First-principles data

ωB97X-D3(BJ) run on intermediate in the gas-phase ligand-exchange reaction RuCl₄ + AlI₃ → RuCl₃I + AlClI₂, singlet state, old and new bonds both present (remark: spin-contaminated) finished: Σq_Hirshfeld (atoms of reactant 1) = -0.11 e